Computed values

compound; space group; method; effective density of states for holes at T = 300 K [per cm³]; VB1–VB2 splitting in the spin channel of the VBM [eV]; energy spacing ΔE between the α- and β-spin valence-band tops [eV]
ZnNiCoO(PO4)2; Pnma; r2SCAN+U; 1.9e+20; 0.00; 0.23